We ran PBEsol on MgTa3C4 (space group R-3m) and found that its net spin moment is 0.00 μ_B/atom.
When the cesium copper zinc selenide Cs2CuZn2Se4 (space group Ibam, No. 72) is calculated with r2SCAN+rVV10, the E_f is -0.92 eV/atom.
When Li3Al2P3O12 (space group P1, No. 1) is calculated with DD-r2SCANH, the offset of the lowest direct gap above the band gap computed with DD-r²SCANH is 0.12 eV.
When the mercury oxide HgO (space group I41/acd, No. 142) is calculated with r2SCAN+rVV10, the formation energy with respect to competing phases is 126 meV/atom.
When B2H2S3 (space group P-1) is calculated with r2SCAN+D4, the net spin moment is 0.00 μ_B/atom.
We ran r2SCAN on Ba2SiP4 (space group I-42d, No. 122) and found that its density is 3.88 g cm⁻³, its formation energy with respect to competing phases is -44 meV/atom and its cohesive energy Ec is 4.14 eV/atom.
We ran r2SCAN+rVV10 on PbSrP2S6 (space group P21, No. 4) and found that its net spin moment is 0.00 μ_B/atom.
When the lanthanum bismuth aluminum oxide LaBiAl2O6 (space group Pmc21, No. 26) is calculated with HSE06, the calculated direct gap Eg^dir is 4.98 eV.
When La2GeAs (space group Cmcm) is calculated with r2SCAN+rVV10, the E_f is -1.38 eV/atom.
When the erbium molybdenum boride ErMoB3 (space group P21/m, No. 11) is calculated with PBE, the density is 8.44 g cm⁻³, the formation energy with respect to competing phases is 66 meV/atom and the density of states at the Fermi energy is 0.34 per eV per atom.
When MgAl2H8 (space group P2) is calculated with vdW-DF-cx, the mean atomic volume is 9.9 Å³ per atom.
We ran PBE on the barium gadolinium hydride Ba2Gd3H13 (space group P1, No. 1) and found that its maximum on-site magnetic moment is 6.80 μB, its saturation magnetization is 0.36 T and its FM stabilisation energy against the most favourable competing order is -1 meV per magnetic atom.
When the holmium zirconium nitride HoZrN2 (space group R-3m, No. 166) is calculated with r2SCAN (remark: 4f moments left out), the net spin moment is 0.00 μ_B/atom.
When MnCoPN3 (space group Cc, No. 9) is calculated with r2SCAN+rVV10, the max. AM spin splitting is 0.33 eV and the average altermagnetic spin splitting is 0.066 eV.
We ran PBE on Y4Ru5Ir3B8 (space group C2) and found that its net spin moment is 0.00 μ_B/atom.
We ran r2SCAN on Cr3K4O6Cl7 (space group P-1, No. 2) and found that its mean atomic volume is 25.2 Å³ per atom.
When Mn4Sr2GeP3 (space group P4/mmm, No. 123) is calculated with r2SCAN, the density is 4.70 g cm⁻³, the cohesive energy Ec is 3.91 eV/atom and the density of states at the Fermi energy is 0.15 per eV per atom.
When HoHBr2 (space group P63/mmc) is calculated with rev-vdW-DF2, the density is 6.25 g cm⁻³ and the formation energy with respect to competing phases is -61 meV/atom.
We ran r2SCAN on the thallium tin sulfide TlSnS2 (space group R-3, No. 148) and found that its mean atomic volume is 25.1 Å³ per atom.
When the manganese iron selenide MnFeSe2 (space group P-4m2, No. 115) is calculated with HSE06, the calculated energy gap is 2.58 eV.
We ran PBE on MgZn2-type Os2Ce and found that its density is 15.60 g cm⁻³, its formation energy with respect to competing phases is -104 meV/atom, its cohesive energy Ec is 7.29 eV/atom and its density of states at the Fermi energy is 1.21 per eV per atom.
We ran r2SCAN+D4 on Ir2TeBr5 (space group P-1) and found that its density is 7.21 g cm⁻³.
We ran r2SCAN on CaLaCuO4 (space group I4mm) (no spin) and found that its E_f is -2.48 eV/atom.
When the yttrium magnesium titanium sulfide Y3Mg2TiS8 (space group R-3m, No. 166) is calculated with r2SCAN, the mean atomic volume is 23.5 Å³ per atom.